With rev-vdW-DF2, we obtain for the band of the symmetric N-C stretch of CH3 bonded to N (one mode per cell) at the reacting site before the step O-Hf(C5H5)(NMe2)(OH)* + H2O → O-Hf(C5H5)(OH)2* + HNMe2 (earlier: HfCp(NMe2)3 binds at O-H and loses NMe2 as HNMe2, then H2O replaces the grafted group's NMe2 with OH, releasing HNMe2) on α-cristobalite SiO2(101) with 4.9 single silanols per nm² (1.6 nm² cell) (remark: such values missed their lab check in r2SCAN+rVV10) a harmonic wavenumber of 939 cm-1.